Calculated properties

We ran GGA-PBEsol on AlCu2Ag [Imm2, No. 44] and found that its E_form is -0.11 eV atom⁻¹. When wurtzite magnesium oxide [P63mc, No. 186] is calculated with TPSS, the calculated Eg^dir is 3.705 eV. Measurements on MgO (Fm-3m) find a band gap of 8.0 eV (probably optical gap).